Calculated properties

Calculations on Hf2TiSiO8 (Pm) with r²SCAN (remark: doubtful: it includes the strain energy of another functional's geometry) yield a HfTiO4–HfSiO4 mixing energy (P21/m endmembers as reference) of 53.73 meV atom⁻¹.